Simulation summary

TiNbPt6 in P4/mmm / PBEsol+DMFT / highest long-lived on-site d-electron moment in the paramagnetic (PM) phase 0.286 Bohr magnetons / largest instantaneous d-shell magnetic moment 1.721 Bohr magnetons / mass enhancement m*/m 1.163
Pt5In, (010) film, about 8 Å thick ({110} on the underlying cubic axes), with Rh for the outermost Pt / PBEsol+DMFT / highest long-lived on-site d-electron moment in the paramagnetic (PM) phase 0.324 Bohr magnetons / largest instantaneous d-shell magnetic moment 1.248 Bohr magnetons / mass enhancement m*/m 1.262